Computed values

r²SCAN on HSE06 geometries predicts that the Al–B complex (Al(C)–B(C)) in cubic C (carbon) (Fd-3m, cubic) (charge -1, spin 1/2, about C3v symmetry, nucleus: C with 4 C at 1.52 to 1.55 Å, 2.28 Å from the atom with the most spin, mean of 3 alike) (remark: in a test radical the isotropic part was over 25% off the all-electron value) has a ¹³C Fermi contact term a of 42.7 MHz and a dipolar ¹³C hyperfine coupling constant T (A∥ = a_iso + 2T) of 4.84 MHz.

PBEsol on HSE06 geometries predicts that Cu at the Si position in 3C-silicon carbide (3C polytype, charge -2, spin 1/2, about C1 symmetry, nucleus: C with 4 Si at 1.87 to 1.91 Å, 4.76 Å from the atom with the most spin, the lower in isotropic coupling's size of 2 such) has a ¹³C Fermi contact term a of 8.69 MHz, a dipolar ¹³C hyperfine coupling constant T (A∥ = a_iso + 2T) of 1.98 MHz and an atomic spin population (Voronoi partitioning) of 0.018 electrons.